{"formula": "Fe2 Mn1 Ni9", "sg": "P4/mmm", "xc": "r²SCAN", "V/N [A^3/atom]": 11}
{"formula": "Ca5 F1 Si3", "sg": "I4/mcm", "xc": "r²SCAN", "V/N [A^3/atom]": 24}
{"formula": "vacancy-ordered double perovskite Rb2TeBr6", "sg": "Fm-3m", "xc": "r²SCAN+rVV10", "V/N [A^3/atom]": 34}
{"formula": "In1 Pd2 Pt2", "sg": "C2/c", "xc": "r²SCAN", "V/N [A^3/atom]": 16}